DFT results

With r2SCAN+rVV10, we obtain for rhombohedral ScInSb₂S₆ in R3m (-1.5% biaxial strain in the (0001) plane) (remark: without LO-TO splitting) a highest optical phonon frequency at Γ of 352 cm⁻¹.

With PET-OMat-S (machine-learned potential), we obtain for In2Ga3BP6 in Pmm2 an E_form of -0.19 eV per atom.

With SevenNet-0 (machine-learned potential), we obtain for rhombohedral Cd₃Hg₂SeTe₄ in R3m (-2.4% biaxial strain in the (10-10) plane) a strain energy Es of 5.794 meV per atom and an average in-plane normal stress (+ tensile, − compressive) of -1.066 GPa.

Calculations on tetragonal Cu₅Sn₂ intermetallic in P4/mmm (on the lattice of Pt5Sn2) with DFT-r2SCAN yield a mean nearest-neighbor separation of 2.752 angstrom and a mean first-shell distance ⟨R⟩ for the Cu site of 2.790 angstrom.

With DFT-PBEsol, we obtain for monoclinic B₅N₂PAs₂ in Cm a calculated energy band gap of 0.43 eV.

Calculations on LiSrCuCl5F in P1 with SevenNet-0 (machine-learned potential) yield a polycrystalline transverse sound velocity of 1.563 km/s and an elastic Debye temperature θD of 186.2 K.

With DFT-PBEsol, we obtain for tetragonal Hf₄CN₃ in P4/mmm (remark: without LO-TO splitting) a highest optical phonon frequency at Γ of 591 cm⁻¹.

Calculations on TiS in P63/mmc with PBEsol+DMFT yield a highest long-lived on-site d-electron moment in the paramagnetic (PM) phase of 0.158 Bohr magnetons, an instantaneous d-shell moment (maximum over sites) of 1.611 Bohr magnetons and an effective mass enhancement of 1.238.

With PBEsol+DMFT, we obtain for CsCl-type RuSi in Pm-3m a highest long-lived on-site d-electron moment in the paramagnetic (PM) phase of 0.000 Bohr magnetons, an instantaneous d-shell moment (maximum over sites) of 1.398 Bohr magnetons and an effective mass enhancement of 1.056.

With mTASK, we obtain for tetragonal CaPtN (calcium platinum nitride) in P4₂/mmc (+4.5% biaxial strain in the (110) plane, other dimensions held) a D(E) averaged from about 0.2 eV below to about 0.2 eV above EF of 0.277 states/eV per atom.

With PET-OMAD-S (machine-learned potential), we obtain for monoclinic Cu₂HgIn₂Se₅ (copper mercury indium selenide) in Cm a bulk modulus B0 of 57 GPa.

With MS2, we obtain for tetragonal InAl₂BN₄ in P-42m (+3% biaxial strain in the (001) plane, other dimensions held) a strain energy Es of 26.16 meV per atom and an average in-plane normal stress (+ tensile, − compressive) of 13.20 GPa.

With DFT-r2SCAN, we obtain for monoclinic CaNi₄S₄O₄ in C2/m a bulk modulus B0 of 102 GPa.

With DFT-PBEsol, we obtain for orthorhombic Hg₃ZnS₂Se₂ in Cmm2 an atomic volume of 25.3 A^3/atom.

With rVV10, we obtain for monoclinic PdTeO₃ in P2₁/m (+0.5% biaxial strain in the (001) plane) (remark: without LO-TO splitting) a highest optical phonon frequency at Γ of 621 cm⁻¹.

Calculations on cubic PoO₂ in Fm-3m (+2% biaxial strain in the (001) plane) with DFT-r2SCAN yield a strain energy Es of 13.06 meV per atom and an average in-plane normal stress (+ tensile, − compressive) of 7.536 GPa.

Calculations on orthorhombic SrCdCu₄O₆ (strontium cadmium copper oxide) in Pmm2 with v2-sregTM yield a calculated energy band gap of 0.00 eV.

Calculations on IrPt3 in P4/mmm with SCAN+rVV10 yield an atomic volume of 14.5 A^3/atom.

Calculations on rhombohedral Al₇As₄Sb₃ in R3m (on the lattice of Al7P4Sb3) with DFT-r2SCAN (remark: without LO-TO splitting) yield a highest optical phonon frequency at Γ of 404 cm⁻¹.

Calculations on cubic IrPdHf₂ intermetallic in Fm-3m with r2SCAN+rVV10 yield an E_form of -0.87 eV per atom.

With r2SCAN+D3(BJ), we obtain for orthorhombic Mg₂GaPN₄ in Pmn2₁ (+1.6% biaxial strain in the (001) plane) an atomic volume of 11.1 A^3/atom.

Calculations on trigonal HgAlTeBr in P3m1 with DFT-PBEsol yield a directional harmonic mean hole mass ⟨1/mh*⟩⁻¹ of 0.850 m_0, a Hill shear modulus of 7.46 GPa, a Hill-averaged Young's modulus of 18.85 GPa, a VRH Poisson's ratio of 0.262 and a vL (polycrystal) of 2.068 km/s.

Calculations on Ni2Al3 in I4/mmm with rev-vdW-DF2 yield a calculated energy band gap of 0.00 eV.

With MACE-MPA-0 (machine-learned potential), we obtain for Ba2CuS3 in Immm a bulk modulus B0 of 49 GPa.